formula; space group; case; theory; remark; ΔE_sub [eV]
tetragonal Nb3Si2; P4/mbm, #127; Na(Si) center, 1/12 substitution; DFT-PBEsol; -; 4.70
monoclinic Ga3InN2As2; Pm, #6; Sn(As) center (next to 3 Ga and 1 In), 1/8 substitution; DFT-r2SCAN; -; 2.13
tetragonal Al5CoNb; P4/mmm, #123; Fe(Co) center, 1/4 substitution; optB88-vdW; doubtful: it includes the strain energy of another functional's geometry; 0.31
Rh6Al2B; Fm-3m; Cd substituting for Al, 1 in 8; r2SCAN+SOC; -; 1.75